Computed values

At the r²SCAN+rVV10 level, manganese monotelluride in P6_3/mmc shows a net magnetic moment μ of 0.00 μB/atom.

At the r²SCAN+D4 level, Ge5Te4S in R3m shows a ΔH_f of -0.05 eV/atom.

At the r2SCAN level, RbNa5B6O12 in C2 shows a net magnetic moment μ of 0.00 μB/atom.

At the r²SCAN+rVV10 level, Sc3S4 in Pm-3m shows a ΔH_f of -2.13 eV/atom.

According to r2SCAN, MgIrAl2 in P4_2/mnm has a spin polarization of the current (negative for minority spin) of 0.0 %, an ω_p,min over all directions of 1.58 eV, a max. eigenvalue of the ω_p tensor of 1.76 eV, a ρλ figure of merit of 74.4 10⁻¹⁶ Ω m², a ρ × λ (best axis) of 63.2 10⁻¹⁶ Ω m² and a product of bulk resistivity and mean free path along the least favourable axis of 81.6 10⁻¹⁶ Ω m².

According to rev-vdW-DF2, PbMgSe2 in Pmn2_1 has an atomic volume of 25.4 Å³/atom.

At the r²SCAN+rVV10 level, SnNbO3F in Pna21 shows an atomic volume of 14.1 Å³/atom.

According to r2SCAN, CsCaTaO4 in P2_1/m has a mass density of 6.17 g/cc, a formation energy with respect to competing phases of 48 meV/atom and an atomization energy per atom of 6.11 eV/atom.

According to r2SCAN, Li3Zn4TaSe8 in P-4 has a calculated energy band gap of 1.61 eV.

At the HSE06 level, MgAlBO4 in Pnma shows a calculated energy band gap of 8.34 eV.

At the PBEsol level, SrAu in Pnma shows a mass density of 8.35 g/cc and a DOS at E_F of 0.50 per eV per atom.

According to r²SCAN+rVV10, TlIrO3 in P6_3/mmc has a net magnetic moment μ of 0.00 μB/atom.

According to r2SCAN, Cu3Sb in Fm-3m has a ΔH_f of 0.21 eV/atom. In the lab, Cu3Sb (phase not stated) shows a formation enthalpy of -2.5 kcal/mol, or -0.0271 eV/atom (298 K).

According to a calculation of effective masses (r²SCAN on HSE06's structure, without spin-orbit coupling), Pb2MgWO6 in R3 has a hole effective mass in the lightest direction of 0.76 mₑ, a largest principal effective mass of holes of 0.91 mₑ, an energy separation between the highest and second-highest valence bands at the VBM k-point of 0.60 eV, a closest approach in energy of the next band to the lowest conduction band in the vicinity of the CBM of 0.00 eV and a closest approach in energy of the top valence band to the next lower band around the VBM of 0.52 eV.

According to HSE06, Li4(CN2)F2 in Pmna has a ΔH_f of -1.70 eV/atom.

According to r2SCAN, Rb3MoN3 in Cmcm has a calculated energy band gap of 0.32 eV.

At the r2SCAN level, ordered PdIn0.5Al0.5 in P4/mmm shows a spectral width of the hyperbolic region of 0.00 eV, a chroma √(a*² + b*²) of 4, a CIELAB L* of 72, an a* (CIE 1976 L*a*b*) of 3, a b* value of -2 and a smallest eigenvalue of the plasma frequency tensor of 6.86 eV.

According to r²SCAN+rVV10, K2Li2Be3F10 in P21212 (remark: without LO-TO splitting) has a maximum zone-center phonon frequency (no LO-TO splitting) of 964 cm^-1.

According to r²SCAN+rVV10, AgAlCl5 in I-4 has a mass density of 3.16 g/cc, a formation energy with respect to competing phases of 43 meV/atom, an atomization energy per atom of 3.19 eV/atom and a DOS at E_F of 0.15 per eV per atom.

At the r2SCAN level, LuRh3B2 in P6/mmm shows a calculated energy band gap of 0.00 eV.

At the r²SCAN+rVV10 level, Na2CuSbSe3 in P213 shows a net magnetic moment μ of 0.00 μB/atom.

According to Boltzmann equation in PET-MAD (on a structure that the potential relaxed and DFT didn't), calcium carbodiimide in R-3m (temperature: 300) has a phonon mean free path at which the normalized cumulative κ_L reaches 0.5 (BTE with an MLFF, T = 300 K) of 19.2 nm.

According to r2SCAN, BaNb2O4 in Pbcm has a ΔH_f of -2.85 eV/atom.

According to r2SCAN, TlCuSnS3 in Cmcm has a mass density of 6.05 g/cc, a formation energy with respect to competing phases of 65 meV/atom, an atomization energy per atom of 3.43 eV/atom and a DOS at E_F of 0.25 per eV per atom.